Formula  Symmetry  System  Functional  Remark  Result  observed
Ga2TeS  P-6m2, No. 187  -  PBE+D3(BJ)  -  average volume per atom 25.6 Å³/atom  -
ilmenite-type MgSiO3  -  -  GGA-PBE  -  lattice parameter a 4.796 Å; lattice parameter c 13.73 Å; ρ 3.655 g cm⁻³; mean nearest-neighbour (NN) spacing 1.836 Å; shortest interatomic distance 1.792 Å  a = 4.744, c = 13.566 Å (akimotoite, 298 K), density = 3.81 g/cm³ (ilmenite type, from unit cell)
W3Ge2Si4  I4/mmm, No. 139  neutral Si vacancy defect (next to 4 Ge, 1 Si and 5 W), relative to the pure elements, supercell of 36 atoms  GGA-PBEsol  doubtful: it includes the strain energy of another functional's geometry  defect formation energy 2.07 eV  -
alpha-Bi2Mg3  -  Ag replacing Mg (6-fold site), substitution level 1/18  LDA  doubtful: it includes the strain energy of another functional's geometry  ΔE_sub 1.52 eV  -